Simulation summary

Calculations on the Ga-I (001) surface (4.6 Å thick) with DFT-PBE yield a density of states within about 0.2 eV of the Fermi level of 0.466 states/eV per atom.